formula; space group; case; method; remark; result
Zr3GeO8; I-42m; Be atom occupying a Ge lattice site, 1 in 4; MS0; -; "net magnetic moment of the simulation cell (spin only) 2 μ_B; largest local spin magnetic moment μ_spin 0.418 μ_B"
magnesium vanadium oxide (MgVO3); Cmcm; Co atom occupying a Mg lattice site, 1 in 6; r2SCAN+rVV10; -; "net magnetic moment of the simulation cell (spin only) 9 μ_B; largest local spin magnetic moment μ_spin 2.536 μ_B"
CsRbAg2ZrTe4; P2; Bi atom occupying a Te lattice site (site 1 of 2), 1 in 16; r2SCAN+rVV10; -; "net magnetic moment of the simulation cell (spin only) 1 μ_B; largest local spin magnetic moment μ_spin 0.318 μ_B"
magnesium silver fluoride (Mg2AgF5); Cmcm; O atom occupying a F lattice site (site 3 of 3), 1 in 30; DFT-LDA; -; "net magnetic moment of the simulation cell (spin only) 1 μ_B; largest local spin magnetic moment μ_spin 0.360 μ_B"
intermetallic Sr3Bi2; P-3m1; Ge atom occupying a Bi lattice site, 1 in 12; r2SCAN meta-GGA; -; "net magnetic moment of the simulation cell (spin only) 0.992 μ_B; largest local spin magnetic moment μ_spin 0.399 μ_B"
alpha-quartz GeO2; P3_121; Pd atom occupying a Ge lattice site, 1 in 9; r2SCAN meta-GGA; -; "net magnetic moment of the simulation cell (spin only) 2 μ_B; largest local spin magnetic moment μ_spin 0.794 μ_B"
Cs2NiP2S6; P2_1/c; Ba atom occupying a Cs lattice site, 1 in 8; r2SCAN+rVV10; -; "net magnetic moment of the simulation cell (spin only) 7 μ_B; largest local spin magnetic moment μ_spin 1.415 μ_B"
intermetallic VPd9Sn2; P4/mmm; In atom occupying a Sn lattice site, 1 in 4; r2SCAN meta-GGA; doubtful; net magnetic moment of the simulation cell (spin only) 2.424 μ_B
ordered W0.25Mo0.75Se2; P-6m2; Cl atom occupying a Se lattice site (site 2 of 4), 12.5% Cl; r2SCAN+D3(BJ)+SOC; -; "net magnetic moment of the simulation cell (spin only) 0.994 μ_B; largest local spin magnetic moment μ_spin 0.857 μ_B; magnitude of the largest atomic orbital magnetic moment 0.029 μ_B"
NiTeO4; Imma; neutral Li in an interstitial position, 24-atom cell; TASK; "not the ground state; doubtful: the moment doesn't fit the electron count, so bands are partly filled on this k-mesh"; "net magnetic moment of the simulation cell (spin only) 8.75 μ_B; largest local spin magnetic moment μ_spin 1.670 μ_B"
palladium sulfide (Pd5S2); P-1; Mn atom occupying a Pd lattice site (10-fold site), 1 in 20; HSE06 hybrid DFT; -; "net magnetic moment of the simulation cell (spin only) 4.262 μ_B; largest local spin magnetic moment μ_spin 4.329 μ_B"
In4Ga3Sb7; R3; neutral Sb vacancy (site 1 of 3), 28-atom cell; DFT-LDA; doubtful; "net magnetic moment of the simulation cell (spin only) 0.219 μ_B; largest local spin magnetic moment μ_spin 0.025 μ_B"
Ga5AlAsSb5; Pm; neutral F in an interstitial position, 24-atom cell; DFT (PBEsol); doubtful: the moment doesn't fit the electron count, so bands are partly filled on this k-mesh; "net magnetic moment of the simulation cell (spin only) 0.630 μ_B; largest local spin magnetic moment μ_spin 0.104 μ_B"
triclinic CuWO4; P-1; Fe substituting for Cu, 1 in 4; PBEsol+U; not the ground state; "net magnetic moment of the simulation cell (spin only) 7 μ_B; largest local spin magnetic moment μ_spin 4.111 μ_B"
RuAl2; Fddd; Co substituting for Al, 1 in 16; r2SCAN meta-GGA; doubtful: the moment doesn't fit the electron count, so bands are partly filled on this k-mesh; "net magnetic moment of the simulation cell (spin only) 3.778 μ_B; largest local spin magnetic moment μ_spin 2.240 μ_B"
sodium lithium cobalt hydride (Na2LiCoH6); P-3m1; neutral Li on the Co site, 60-atom cell; DFT (PBEsol); -; "net magnetic moment of the simulation cell (spin only) 2 μ_B; largest local spin magnetic moment μ_spin 0.268 μ_B"